Task: estimate the DD-r2SCAN result for N_O in rhombohedral lanthanum aluminium oxide (spin-polarized, total moment 1 μB at charge state 0 and 0 μB at charge state -1) (remark: such barriers missed their lab check, and real ones can be far lower).
Answer: classical capture barrier from the configuration-coordinate curves (electron capture at charge 0) 1.50 eV, Marcus capture barrier (electron capture at charge 0) 1.58 eV and Marcus capture barrier (hole capture at charge -1) 0.47 eV